{"formula": "(110) surface of α-PbO2-type (Pbcn) GeO2", "case": "Δμ_H2O = -1.0 eV relative to a free H2O molecule at 0 K, lowest-energy termination found", "xc": "r2SCAN+rVV10", "remark": "not checked against measurements", "θ_H2O [H2O per nm²]": 6.1}
{"formula": "(010) surface of θ (C2/m) Al2O3", "case": "Δμ_H2O = -1.0 eV relative to a free H2O molecule at 0 K, lowest-energy termination found", "xc": "r2SCAN+rVV10", "remark": "not checked against measurements", "θ_H2O [H2O per nm²]": 9.4}
{"formula": "(110) surface of rock salt (Fm-3m) AlN", "case": "Δμ_H2O = -1.5 eV relative to a free H2O molecule at 0 K, lowest-energy termination found", "xc": "r2SCAN+rVV10", "remark": "not checked against measurements", "θ_H2O [H2O per nm²]": 10.9}